Computed values

| compound | symmetry | case | functional | result |
|---|---|---|---|---|
| tetragonal TiAu4(110) surface | I4/m, #87 | 13.6 Å film | PET-MAD-S 1.6 (machine-learned potential) | surface energy γ 1.3 J/m2 |
| orthorhombic Mg14SnSb | Amm2, #38 | neutral Sn-on-Mg antisite defect (Sn_Mg) (site 1 of 7), 32-atom cell | DFT-PBEsol | avg. 1NN radial relaxation around the defect (+ outward, − inward) 0.008 Å; largest displacement of a host atom 0.041 Å |